DFT results

Formula  Symmetry  System  measured  Theory  Remark  Result
Sn2Rh3Ba  P6/mmm, no. 191  -  -  r²SCAN+SOC  -  formation energy -0.58 eV/atom
Li2ZrBr6  P-31m  -  -  MACE-MPA-0+D3(BJ) (machine-learned potential)  -  atomic volume 26.5 Å³/atom
ZrSnGe2O8  P-42m, no. 111  -  -  MACE-MPA-0 (machine-learned potential)  -  atomic volume 11.0 Å³/atom
LiSbF6  Fm-3m  -  -  SevenNet-l3i5 (machine-learned potential)  -  atomic volume 15.8 Å³/atom
ordered Zr0.2Ti0.8Se2  P-3m1, no. 164  -  -  rVV10  without LO-TO splitting  highest Γ-point phonon frequency 284 1/cm
Pb3Ag7  C2/m, no. 12  -  -  DFT (PBEsol)  -  bulk modulus K 80 GPa
Ni4PdPtFe2  Pmm2, no. 25  -  -  DFT (r2SCAN)  -  density of states within about 0.2 eV of the Fermi energy 0.622 states/eV per atom; spin polarisation near the Fermi level -55.18 %; highest spin moment of any atom 3.322 Bohr magnetons
CdNiPtTi  I-4m2, no. 119  -  -  DFT (PBEsol)  -  density of states within about 0.2 eV of the Fermi energy 0.761 states/eV per atom; mean magnitude of the group velocity on the Fermi surface 1.548 10⁵ m/s
AlAs  I4/mmm, no. 139  -  AlAs (F-43m): formation enthalpy = -27.8 kcal/mol, or -0.603 eV/atom (298 K)  DFT (PBEsol)  -  formation energy -0.24 eV/atom
UBi2O6  P-3m1  +1% biaxial strain in the (0001) plane  -  DFT (r2SCAN)  -  strain perpendicular to the (0001) plane -1.019 %
Ti10B5CSi4  Pm  +1% uniaxial strain along [100]  -  DFT (r2SCAN)  -  cell parameter a 5.516 angstrom; unit-cell parameter b 3.119 angstrom; cell length c 15.62 angstrom; ρ 4.089 g/cm³; ⟨dNN⟩ 2.278 angstrom; shortest C–neighbor distance in the first coordination shell 2.103 angstrom
AlLaF6  Fm-3m, no. 225  [110] axis strained uniaxially by +2%  -  hybrid DFT (HSE06)  -  atomic volume 17.8 Å³/atom